{"formula": "Al4As3Sb", "sg": "Pmm2", "case": "-0.8% (100) biaxial strain", "xc": "PBE", "remark": "without LO-TO splitting", "maximum zone-center phonon frequency (no LO-TO splitting) [cm⁻¹]": 366}
{"formula": "L10 NiCu", "case": "+1.5% (100) biaxial strain", "xc": "EAM (force field)", "remark": "without LO-TO splitting", "maximum zone-center phonon frequency (no LO-TO splitting) [cm⁻¹]": 262}